Li2AgAsI6 (R-3, No. 148); DFT (PBEsol); E_form -0.79 eV per atom
Ga2BPAs2 (Imm2, No. 44); r2SCAN meta-GGA; E_form -0.25 eV per atom
Sc8Si4TeSe3 (R-3m, No. 166); AM05 (remark: doubtful: it includes the strain energy of another functional's geometry); E_form -1.10 eV per atom
PbGa2Te4 (Cccm); AM05; E_form -0.32 eV per atom